tantalum nitride (Ta2N) in P-31m, No. 162, boron interstitial migration, at rest B takes a site of N and pushes that atom out by RPBE on rescaled r2SCAN geometries (remark: not checked against measurements; the lowest interstitial has a host atom off its site, which may take a high barrier to reach; in the undisturbed crystal it would dissolve less, bind to vacancies more strongly and perhaps move faster; reaching this path from the most stable site may cost more) → migration energy for three-dimensional diffusion excluding zero-point energy 3.40 eV, energy barrier to diffusion in 3D with zero-point vibrational energy from r2SCAN 3.34 eV
molybdenum silicide (Mo3Si) in Pm-3n, No. 223, argon interstitial migration by r2SCAN+rVV10 on rescaled r2SCAN geometries (remark: not checked against measurements; the small cell strains the interstitial, raising its energy) → migration energy for three-dimensional diffusion excluding zero-point energy 0.36 eV, energy barrier to diffusion in 3D with zero-point vibrational energy from r2SCAN 0.34 eV
titanium aluminum carbide (Ti2AlC) in P63/mmc, No. 194, chlorine interstitial migration by PBEsol on rescaled r2SCAN geometries (remark: not checked against measurements; a lower path may have been missed) → migration energy for three-dimensional diffusion excluding zero-point energy 4.74 eV, energy barrier to diffusion in 3D with zero-point vibrational energy from r2SCAN 4.73 eV
intermetallic Ru2Al3 in I4/mmm, No. 139, sulfur interstitial migration by r²SCAN (remark: not checked against measurements) → migration energy for three-dimensional diffusion excluding zero-point energy 3.10 eV, Em (3D diffusion, with ZPE) 3.08 eV